With transition-state theory on r2SCAN+rVV10 (no better than guessing on published processes), we obtain for the initial uptake of RuO4 with no inhibitor on H-Ge(100) (2×1, singly terminated dimer atoms) relative to a-SiO2 at a surface OH coverage of 4.1 nm⁻² (precursor at 10 Pa) (remark: this method missed its lab check on sticking probabilities; first steps on ideal surfaces, not a film's selectivity; one patch of a glass that a learned potential made; the limits are for a further step that takes 1 s or no time; the slab has a lower form; this approach missed its lab check on selectivity) a lower limit of log10 of the uptake rate on H-terminated Ge over that on SiO2 (150 °C) of 11.3, a lower limit of log10 of the uptake rate on H-terminated Ge over that on SiO2 (250 °C) of 9.9, a lower limit of log10 of the uptake rate on H-terminated Ge over that on SiO2 (350 °C) of 8.8, a upper limit of log10 of the uptake rate on H-terminated Ge over that on SiO2 (150 °C) of 23.4, a upper limit of log10 of the uptake rate on H-terminated Ge over that on SiO2 (250 °C) of 22.0 and a upper limit of log10 of the uptake rate on H-terminated Ge over that on SiO2 (350 °C) of 20.8.